Simulation summary

## InMnGaCl6 [P312], spins alternating (10-10) planes
vdW-DF-C09 results
remark: doubtful: it includes the strain energy of another functional's geometry
energy relative to the FM-initialized state: -2.53 meV per Mn atom

## MnF3 [#221], antiferromagnetic order between adjacent (110) planes
DFT (r2SCAN) results
remark: doubtful: it includes the strain energy of another functional's geometry
energy relative to the FM-initialized state: 327.3 meV per Mn atom

## PtMnS2 [#166], spin-restricted
DFT (r2SCAN) results
remark: doubtful: it includes the strain energy of another functional's geometry
energy relative to the FM-initialized state: 942.0 meV per Mn atom

## MnNaSi2O6 [#15], spin-restricted
LAK results
remark: doubtful: it includes the strain energy of another functional's geometry
energy relative to the FM-initialized state: 2836 meV per Mn atom

## PbMn4Sc4Si3 [#107], antiferromagnetic order between adjacent (110) planes
DFT (r2SCAN) results
remark: doubtful: it includes the strain energy of another functional's geometry
energy relative to the FM-initialized state: 376.4 meV per Mn atom

## Pt6MnLi5 [#71], spin-restricted
DFT (r2SCAN) results
remark: doubtful: it includes the strain energy of another functional's geometry
energy relative to the FM-initialized state: 2127 meV per Mn atom

## Zn2MnBa2As2O2 [#139], spin-restricted
DFT (r2SCAN) results
remark: doubtful: it includes the strain energy of another functional's geometry
energy relative to the FM-initialized state: 2839 meV per Mn atom

## GaAu3Mn [#11], antiferromagnetic order between adjacent (010) planes
DFT-LDA results
remark: doubtful: it includes the strain energy of another functional's geometry
energy relative to the FM-initialized state: 25.00 meV per Mn atom

## MnCd3Te4 [#160], spin-restricted
SCAN results
remark: doubtful: it includes the strain energy of another functional's geometry
energy relative to the FM-initialized state: 3058 meV per Mn atom

## MnCdSSe [#25], spin-restricted
SCAN+rVV10 results
remark: doubtful: it includes the strain energy of another functional's geometry
energy relative to the FM-initialized state: 2285 meV per Mn atom

## Al3MnY3SiGe [#174], antiferromagnetic order between adjacent (10-11) planes
DFT (r2SCAN) results
remark: doubtful: it includes the strain energy of another functional's geometry
energy relative to the FM-initialized state: -165.6 meV per Mn atom

## Mn2PbF6 [#162], spin-restricted
SCAN+rVV10 results
energy relative to the FM-initialized state: 2998 meV per Mn atom

## Mn2B3 [#63], antiferromagnetic order between adjacent (001) planes
DFT (r2SCAN) results
remark: doubtful: it includes the strain energy of another functional's geometry
energy relative to the FM-initialized state: 104.9 meV per Mn atom

## Mn2Hf2CSi2 [I4/mmm], spins alternating (001) planes
hybrid DFT (HSE06) results
remark: doubtful: it includes the strain energy of another functional's geometry
energy relative to the FM-initialized state: -9.50 meV per Mn atom

## Ag2Mn2AsS6 [#12], antiferromagnetic order between adjacent (100) planes
DFT (r2SCAN) results
remark: doubtful: it includes the strain energy of another functional's geometry
energy relative to the FM-initialized state: -46.63 meV per Mn atom

## GaMnHfC [#187], spin-restricted
RPA@PBEsol results
remark: doubtful: it includes the strain energy of another functional's geometry
energy relative to the FM-initialized state: 141.6 meV per Mn atom

## Mn2PdAl3 [P4/mmm], no spin
DFT-LDA results
remark: doubtful: it includes the strain energy of another functional's geometry
energy relative to the FM-initialized state: 49.57 meV per Mn atom

## MnO4 [P2/m], spins alternating (010) planes
TM results
remark: doubtful: it includes the strain energy of another functional's geometry
energy relative to the FM-initialized state: 189.6 meV per Mn atom

## TcMnF6 [#225], antiferromagnetic order between adjacent (111) planes
WC results
remark: doubtful: it includes the strain energy of another functional's geometry
energy relative to the FM-initialized state: 1228 meV per Mn atom

## Al6MnLa [#123], antiferromagnetic order between adjacent (100) planes
r²SCAN+rVV10 results
remark: doubtful: it includes the strain energy of another functional's geometry
energy relative to the FM-initialized state: 94.61 meV per Mn atom